According to learned potential, on a structure that it relaxed and DFT didn't, the (013) facet of Nb<sub>2</sub>N<sub>3</sub> (space group Pnma) (slab: large) has an adsorption energy of O by a learned potential, on a structure that it relaxed and DFT didn't of 0.475 eV. At the learned potential, on a structure that it relaxed and DFT didn't level, the (001) surface of MgCoNi (space group Amm2) (slab: large) shows an adsorption energy of O by a learned potential, on a structure that it relaxed and DFT didn't of -1.15 eV, an adsorption energy of OH by a learned potential, on a structure that it relaxed and DFT didn't of -1.72 eV and an adsorption energy of O less that of OH by a learned potential, on a structure that it relaxed and DFT didn't of 0.57 eV. According to learned potential, on a structure that it relaxed and DFT didn't, the (111) facet of β-tungsten monoboride (space group Cmcm) has an adsorption energy of O by a learned potential, on a structure that it relaxed and DFT didn't of -0.693 eV. According to learned potential, on a structure that it relaxed and DFT didn't, the (113) facet of W<sub>3</sub>NiB<sub>3</sub> (space group Cmcm) has an adsorption energy of O by a learned potential, on a structure that it relaxed and DFT didn't of -1.077 eV. At the learned potential, on a structure that it relaxed and DFT didn't level, the (11-20) facet of MnNi<sub>4</sub>Zn<sub>3</sub> (space group R-3m) (slab: large) shows an adsorption energy of O by a learned potential, on a structure that it relaxed and DFT didn't of -0.06 eV. According to learned potential, on a structure that it relaxed and DFT didn't, the (110) facet of half-Heusler LuPtSb (slab: large) has an adsorption energy of O by a learned potential, on a structure that it relaxed and DFT didn't of -0.94 eV. At the learned potential, on a structure that it relaxed and DFT didn't level, the (130) facet of Ti<sub>4</sub>GaN<sub>2</sub> (space group Cmcm) shows an adsorption energy of O by a learned potential, on a structure that it relaxed and DFT didn't of -2.486 eV. According to learned potential, on a structure that it relaxed and DFT didn't, the (0001) facet of Pt<sub>2</sub>InTe<sub>3</sub> (space group P-3m1) (slab: large) has an adsorption energy of O by a learned potential, on a structure that it relaxed and DFT didn't of 2.163 eV.